Formula & Method & Remark & Platinum interstitial or interstitialcy migration barrier in the [001] direction [eV] \\
\hline
platinum grain-boundary diffusion along the CSL Σ5 (310)[001] symmetric tilt boundary in face-centred cubic rhodium & RPBE & the same calculation in r2SCAN missed its lab check; may depend on the cell's width & 0.45 \\